First-principles data

formula, symmetry, case, experiment, method, remark, result
TaSeS, "Pm, no. 6", -, "TaSeS (1T, P-3m1): band gap = 0 eV (a metal, no gap)", rev-vdW-DF2, -, calculated band gap 0.00 eV
PbHgTe2, "C2/m, no. 12", "(010) biaxial strain, ε = -1.6%", -, r2SCAN meta-GGA, -, volume 31.4 Å³/atom
ordered Mg0.25Cd0.25Zn0.25Hg0.25S, "I-4, no. 82", -, -, GGA-PBEsol, -, formation energy -0.77 eV/atom
ScB2N3, "P63/m, no. 176", -, -, evGW0@r²SCAN, -, calculated band gap 2.46 eV
CsKLaBiSe4, P2/m, -, -, HSE06 hybrid DFT, -, calculated band gap 2.38 eV
silver gallium sulfide, "R3m, no. 160", using the AgAlS2 cell parameters, "unstrained AgGaS2 (chalcopyrite, I-42d): refractive index = 2.32", HSE06 hybrid DFT, -, onset of strong absorption (10 per μm) 3.365 eV; reflectance at 589 nm 23.66 %; refractive index at 589 nm 2.893; extinction coefficient at 589 nm 0.030; refractive index at 193 nm 2.281; extinction coefficient at 193 nm 1.850
carbon monoxide, "Pnma, no. 62", at 1 gigapascals, -, r²SCAN+D3(BJ), -, volume 17.0 Å³/atom
La7YO12, "Pm, no. 6", "(001) biaxial strain, ε = +1.6%", -, r2SCAN meta-GGA, -, "energy relative to the unstrained cell 4.703 meV/atom; mean in-plane stress, positive in tension 3.165 GPa"
ordered Y3RhAl2.5In0.5Ge2, "Amm2, no. 38", -, -, rev-vdW-DF2, -, density of states within about 0.4 eV of the Fermi level 0.306 states/eV per atom
Au5In2Sn2, "P-3m1, no. 164", at 0.5 gigapascals, -, WC, doubtful, density of states within about 0.2 eV of the Fermi level 0.335 states/eV per atom
LiScHfCoCu2Al3, "Pm, no. 6", -, -, PET-OMat-S (machine-learned potential), -, bulk modulus 95 GPa
V5MnFe4, "P4/mmm, no. 123", "(001) biaxial strain, ε = -1.5%", -, GGA-PBEsol, -, volume 11.3 Å³/atom
KNdO2, "R-3m, no. 166", -, -, GGA-PBEsol, -, density of states within about 0.2 eV of the Fermi level 1.113 states/eV per atom; mean Fermi velocity 0.871 10⁵ m/s; spin polarisation near the Fermi level 100 %; largest spin moment on one atom 2.840 μB
BaMgYTaO6, "F-43m, no. 216", -, -, r2SCAN meta-GGA, -, volume 12.7 Å³/atom
Ba2AuN, "Cmcm, no. 63", "(001) biaxial strain, ε = +2%", -, GGA-PBEsol, -, volume 26.5 Å³/atom
Sn3Zn2Te5, "R-3m, no. 166", at 2 gigapascals, -, r2SCAN meta-GGA, -, density of states within about 0.2 eV of the Fermi level 0.155 states/eV per atom
Pt3Ni4, "R3, no. 146", -, -, r2SCAN meta-GGA, -, bulk modulus 207 GPa
Os2Sb2TeS, P-1, "-3.6% uniaxial strain along [010], other dimensions held", -, r2SCAN meta-GGA, -, mean distance to the nearest neighbour 2.486 Å; shortest distance from Os to its first shell of neighbours 2.348 Å; longest distance from Os to its first shell of neighbours 2.863 Å
BeCu2PbSe4, I-42m, -, -, GGA-PBEsol, -, density of states within about 0.2 eV of the Fermi level 0.383 states/eV per atom
NbSn, "I4/mmm, no. 139", -, -, r2SCAN meta-GGA, -, density of states within about 0.2 eV of the Fermi level 0.652 states/eV per atom; mean Fermi velocity 3.616 10⁵ m/s
LaCoGa2, "Cmcm, no. 63", -, -, PET-OMat-S (machine-learned potential), without LO-TO splitting, highest zone-center phonon 218 cm-1
In3Al3As4Sb2, "Cm, no. 8", -, -, r2SCAN meta-GGA, -, lattice constant a 15.86 Å; lattice constant b 4.259 Å; lattice constant c 10.22 Å; density 4.840 g/cm³; mean distance to the nearest neighbour 2.555 Å; β of the conventional cell 105.8 °
CaPd2Sn2, "I4/mmm, no. 139", -, -, PET-OMat-S (machine-learned potential), -, formation energy -0.64 eV/atom
ZnY2SnN4, "I-42m, no. 121", -, -, HSE06 hybrid DFT, -, volume 15.8 Å³/atom
Al5NAs2Sb2, "Cm, no. 8", at 1 gigapascals, -, r2SCAN meta-GGA, -, density of states within about 0.2 eV of the Fermi level 0.065 states/eV per atom
NbFe2Ni5, "I4/mmm, no. 139", -, -, r2SCAN meta-GGA, -, magnetic moment 0.82 μB/atom
C3H5N3O8, Cmc21, -, -, DFT-LDA, -, calculated band gap 3.39 eV
Nb5B6, "Cmmm, no. 65", "(001) biaxial strain, ε = +1%", -, GGA-PBEsol, -, "density of states within about 0.4 eV of the Fermi level 0.286 states/eV per atom; energy relative to the unstrained cell 3.692 meV/atom; mean in-plane stress, positive in tension 5.655 GPa"
Ag3Au3Sn2, "R3m, no. 160", -, -, GGA-PBEsol, -, density of states within about 0.2 eV of the Fermi level 0.241 states/eV per atom
Sr3Ru2O7, I4/mmm, +1.8% shear strain between [110] and [001], -, GGA-PBEsol, -, magnetic moment 0.29 μB/atom
In3Al2GaN5Sb, "Cm, no. 8", -, -, PET-OMat-S (machine-learned potential), -, shear modulus (Hill average) 25.92 GPa; Young's modulus (Hill average) 68.99 GPa; Poisson's ratio (Hill average) 0.331; longitudinal speed of sound in a polycrystal 4.314 km/s; transverse speed of sound in a polycrystal 2.171 km/s; elastic Debye temperature 284.1 K
KAgO2, Cmcm, -, -, r2SCAN meta-GGA, -, volume 18.6 Å³/atom